Simulation summary

With HSE06, we obtain for interstitial hydrogen near the interface of SiO2 with Si0.75Ge0.25(001) pseudomorphically strained to Si (1.0 Å inside a-SiO2 from interface 2, coordinated by 1 O (q = +1) or 1 Si (q = -1)) (remark: one site in one model; a metastable level; its rebonding leaves an atom further out short of a bond; this method missed its lab check; includes rebonding) a defect level above the Si0.75Ge0.25 VBM for a change of charge from 0 to -1 with atoms frozen in the initial-state geometry of 0.93 eV, an energy gained by relaxing the defect in charge state -1 from the geometry of charge state 0 of 0.28 eV, a defect level above the Si0.75Ge0.25 VBM for a change of charge from -1 to 0 with atoms frozen in the initial-state geometry of 0.34 eV, an energy gained by relaxing the defect in charge state 0 from the geometry of charge state -1 of 0.31 eV and a 1D configuration coordinate offset ΔQ, charge states 0/-1 of 8.3 amu^½ Å.